Computed values

one Pt adatom on the Al(111) surface biaxially compressed by 3%
functional: transition-state theory on PBEsol with r2SCAN+rVV10's prefactor
remark: not checked against measurements; the prefactor is assumed, and may be tenfold off
k$_{ex}$ per path, adatom ↔ surface atom (T = 25 °C): 490000 s⁻¹
k$_{ex}$ per path, adatom ↔ surface atom (T = 100 °C): 1.1e+07 s⁻¹
k$_{ex}$ per path, adatom ↔ surface atom (T = 250 °C): 3.7e+08 s⁻¹
k$_{ex}$ per path, adatom ↔ surface atom (T = 400 °C): 2.6e+09 s⁻¹

single W adatom on the Cu_0.75In_0.25 top layer of Cu(111)
functional: transition-state theory on r2SCAN+rVV10
remark: not checked against measurements; the adatom is metastable, as it's lower once it enters or rearranges the surface; functionals disagree on its spin; the added element's arrangement is assumed; the prefactor is assumed, and may be tenfold off
k$_{ex}$ per path, adatom ↔ surface atom (T = 25 °C): 0.030 s⁻¹
k$_{ex}$ per path, adatom ↔ surface atom (T = 100 °C): 18 s⁻¹
k$_{ex}$ per path, adatom ↔ surface atom (T = 250 °C): 25000 s⁻¹
k$_{ex}$ per path, adatom ↔ surface atom (T = 400 °C): 1.4e+06 s⁻¹